Calculated properties

With HSE, we obtain for m-ZrO₂ (space group P21/c) with substitutional Al at 3.12% and Gd at 3.12% of cation sites plus charge-compensating vacancies at 1.56% of O sites (stress-free, one quasi-random Zr30AlGdO63 cell) (remark: not checked against measurements) a min(apc, bpc, cpc) of 5.161 Å, an intermediate pseudocubic lattice parameter of 5.198 Å and a longest pseudocubic lattice parameter of 5.309 Å. With PBEsol on rescaled r²SCAN geometries, we obtain for the Zr-H pair (Zr on Cu's site and interstitial H) in Cu (space group Fm-3m) (108-site supercell, 3.13 Å apart, sharing 3 host neighbours, H beside 6 Cu) (remark: not checked against measurements) a binding energy Eb (positive values indicate an attractive interaction) of -0.106 eV. Calculations on 4H-SiC (space group P6₃mc) in which Ge replaces 2.78% of the Si atoms (1.3×10²¹ cm⁻³) (periodic array of neutral dopants, site beside 4 C (hexagonal), at the undoped r2SCAN lattice, site symmetry 3m, no spin-orbit coupling) with LAK on r²SCAN geometries (remark: not checked against measurements; another form is close in energy, and other methods may prefer it) yield a doping-induced valence band edge shift (aligned at the host cores) of 0.011 eV, a remaining spectral weight at the top of the valence band of 99 %, a Ge character of the VBM of 1.3 %, an EC(doped) − EC(undoped) with the host cores aligned of 0.023 eV, a CBM spectral weight of 99 % and a CBM weight on Ge of 1.5 %. With one-shot HSE06 on r²SCAN+rVV10 orbitals and geometries, we obtain for a Pca2_1 HfO₂ (100) slab in vacuum (6 cation layers) (polar axis c, 2×1 cell, bare) (remark: not checked against measurements; the k-mesh can miss a band edge) an ionisation energy (mean of both faces) of 8.44 eV, an electron affinity referenced to the mean vacuum level of the two surfaces of 2.90 eV and a calculated electronic band gap (counting any surface states) of 5.54 eV. Calculations on a Ga atom (bonded to 4 O; 3.34 Å from the defect) at an O vacancy (charge 0; the missing O was bonded to 2 Ga and 1 Zn; nearest metals Ga at 1.5 Å, Ga at 1.7 Å, Zn at 2.2 Å, Ga at 3.2 Å and Ga at 3.3 Å) in amorphous Ga-Zn mixed oxide with a molar Ga-to-Zn ratio of 2:1 with HSE06 on r²SCAN geometries (remark: such values missed their lab check; a learned potential made the glass) yield a ⁷¹Ga NMR quadrupolar coupling parameter C_Q of -13.4 MHz. Calculations on the reaction CHO2* + H2 → HCOOH + H* at a full inhibitor layer of HCOOH (bound by HCOOH → CHO2* + ½ H2; 7.6 per nm²) on bare Ru(0001) (1.57 nm² cell, gas at 10 Pa) with transition-state theory on r²SCAN+rVV10 (remark: this method missed its lab check on layers' densities and losses) yield an activation energy for reaction out of the adsorbed state from the Arrhenius equation at 250 °C of 0.87 eV, a log10 of the attempt frequency for reaction from the adsorbed state in s⁻¹ at 250 °C of 12.6, a base-10 logarithm of the unimolecular rate constant from the adsorbed state in s⁻¹ at 250 °C of 4.1, a log10(k_rev/s⁻¹) at 250 °C of 12.6, an Arrhenius activation energy for product desorption into the gas phase at 250 °C of 0.46 eV and a lg(A/s⁻¹), desorption of the gaseous product, T = 250 °C of 17.4. Calculations on SiO₂ (space group P3₁21, No. 152) (α-quartz structure, in shear on (01-11) along [-12-1-3], other stresses relaxed) with GGA-PBEsol (remark: the indices depend on the axes' setting, which may be turned 180° about c from the usual one) yield a true (Cauchy) shear stress when sheared by 42% of 14.0 GPa, a true (Cauchy) shear stress when sheared by 43.6% of 14.1 GPa, a true (Cauchy) shear stress when sheared by 45.5% of 13.9 GPa and a true (Cauchy) shear stress when sheared by 49% of 15.4 GPa. With HSE, we obtain for wurtzite Al0.75Sc0.25N with B on 2.08% of the cation sites (stress-free, one quasi-random Al35Sc12BN48 cell) (remark: the same calculation in r2SCAN+rVV10 missed its lab check) a k_t² of 16.7 %. Calculations on an In atom (bonded to 5 O; 2.93 Å from the defect) at interstitial H (charge -1; as a hydroxyl; nearest metals Zn at 2.3 Å, Zn at 2.5 Å, In at 2.7 Å, In at 2.9 Å and In at 2.9 Å) in amorphous In-Zn mixed oxide with a molar In-to-Zn ratio of 2:1 with r²SCAN (remark: such values missed their lab check, which had only other elements; a learned potential made the glass; it may ionize in a larger cell; metals trap two of the electrons, and in HSE06 such forms are almost never as stable as charge +1; includes a lasting rearrangement of the glass) yield a QCC C_Q for In-115 of 191 MHz and a ηQ of 0.57. Calculations on gaseous SiF3I (name: trifluoroiodosilane) with ωB97M-V//ωB97X-D3(BJ) (remark: not checked against measurements) yield an adiabatic electron affinity of 0.73 eV and an anion VDE of 2.66 eV. With ωB97X-D3(BJ) (ωB97X-V for some structures), we obtain for an intermediate in the gas-phase ligand-exchange reaction MoOCl₄ + AlH₃ → MoH(O)Cl₃ + AlH₂Cl (singlet, with both the old and the new bonds) an entropy with respect to the infinitely separated reactants (298 K, 1 bar) of -129.9 J/(mol K). With r²SCAN, we obtain for molybdenum diffusion via vacancies in Os (space group P6₃/mmc, No. 194) (on Os's site, paired with a vacancy of Os) a Bader atomic charge of molybdenum in the transition-state configuration of 0.96 e, a Mo magnetic moment at the saddle point of 0.0 μ_B, a relaxation volume at the saddle point of 0.6 Å3 and a d_min(Mo-Os) at the TS of 2.67 Å.